Calculated properties

According to GGA-PBEsol, Se substituting for O (site 8 of 8) in MgZn3W4O16 (P2) (1 in 32) has a calculated widest band gap in the vicinity of the Fermi level of 1.581 eV and a calculated gap between the highest occupied and lowest unoccupied levels of 1.581 eV.
At the HSE06 hybrid DFT level, ThLi2Rb2O4 (C2/m) shows a calculated widest band gap in the vicinity of the Fermi level of 4.990 eV and a calculated gap between the highest occupied and lowest unoccupied levels of 4.990 eV.